Calculated properties

DFT-HSE06 gives the (010) surface of Co2V2O7 (C2/m) (4.2 Å film) a largest spin moment on one atom of 2.609 μB.
PET-MAD-S 1.6 (machine-learned potential) gives Ag4C4N4Te3S (Pm) an energy of formation of 0.30 eV/atom.
DFT-r2SCAN predicts that neutral antisite silver on the tin sublattice (Ag_Sn) in Sn3Ag4Se8 (R-3m) (30 atoms per supercell) has a mean outward shift of the defect site's first shell of neighbours of 0.025 Å and a largest shift of a host atom of 1.658 Å.
DFT-PBEsol predicts that a neutral boron interstitial (B_i) in In2Cu9Mg (C2/m) (36 atoms per supercell) (remark: doubtful: it relaxed to a cell whose proportions differ from the given one's by over 8%) has a density of states within about 0.4 eV of the Fermi level of 0.346 states/eV per atom.